DFT results

RhAcF7 (P21) was studied in r²SCAN, where its energy above the convex hull equals 0.0 meV per atom, its cohesive energy of the solid equals 4.64 eV/atom, its D_calc equals 5.38 g/cm³ and its ΔE_f with SOC equals -2.964 eV/atom.
Within r²SCAN, the 119Sn Mössbauer spectrum of Ba5In3Ga2Sn (P-6m2) is found to have a Sn isomer shift relative to CaSnO3 or SnO2 of 1.97 mm/s, a QS(Sn) of 0.15 mm/s, a principal component of the electric field gradient at the tin site of -1.83 ×10²¹ V/m² and an asymmetry parameter η of the Sn EFG tensor of 0.00.
Li8As2Po (Immm) was studied in r²SCAN, where its Li–Li nearest-neighbor distance equals 2.54 angstrom, its d_NN(Li–As) equals 2.61 angstrom and its d_NN(Li–Po) equals 2.87 angstrom.
Within r²SCAN, CuYSrS3 (P21/m) is found to have a principal component of the electric field gradient at the strontium site of 1.71 ×10²¹ V/m², an asymmetry parameter η of the Sr EFG tensor of 0.11, an unsigned quadrupole coupling constant (QCC) of Sr of 12.6 MHz, a highest nuclear quadrupole resonance frequency of strontium of 2.10 MHz, a principal component of the electric field gradient at the yttrium site of -1.43 ×10²¹ V/m² and an asymmetry parameter η of the Y EFG tensor of 0.86.
AlMnRu2 (P4/mmm) was studied in r²SCAN, where its intensity reflection coefficient at 450 nm equals 50 %, its intensity reflection coefficient at 550 nm equals 52 %, its intensity reflection coefficient at 633 nm equals 54 % and its intensity reflection coefficient at 650 nm equals 55 %.
lanthanum(III) selenide (Pnma) was studied in r2SCAN+rVV10, where its cell volume per atom equals 28.0 A^3/atom.
Within r²SCAN, Mg2AgRb2F7 (I4/mmm) is found to have an effective mass of electrons of 0.81 m_e.
Within r²SCAN, thorium monoselenide (Pm-3m) is found to have a plasma energy ħω_p of 4.93 eV, a root-mean-square Fermi velocity of 7.54 ×10⁵ m/s and a ρ·λ of 15.7 ×10⁻¹⁶ Ω m².
Within HSE, Cs3CrF6 (C2/m) is found to have a maximum absolute site-projected moment within Cr spheres of 2.44 Bohr magnetons.
Within r2SCAN+rVV10 shifted to the HSE06 gap, C16H9MnO6 (P-1) is found to have a long-wavelength index of refraction of 1.84, a clamped-ion dielectric permittivity ε(∞) of 3.38, a n at 589 nm of 1.90, a static electronic birefringence of 0.189, a birefringence at a wavelength of 589 nm of 0.215 and an Abbe's number of 18.
Al3CoW9C3 (P63/mmc) was studied in r²SCAN, where its unsigned quadrupole coupling constant (QCC) of Al equals 0.166 MHz, its highest nuclear quadrupole resonance frequency of aluminum equals 0.045 MHz, its principal component of the electric field gradient at the carbon site equals -0.74 ×10²¹ V/m² and its asymmetry parameter η of the C EFG tensor equals 0.34.
Within r²SCAN, Ag2PdSc (Pmmn) is found to have a number of 3d electrons per scandium atom in filled states of 1.8, an E_F-referenced center of mass of the occupied Sc 3d partial DOS of -2.34 eV, a number of 4d electrons per palladium atom in filled states of 9.4, an E_F-referenced center of mass of the occupied Pd 4d partial DOS of -3.11 eV, a number of 4d electrons per silver atom in filled states of 9.8 and an E_F-referenced center of mass of the occupied Ag 4d partial DOS of -5.16 eV.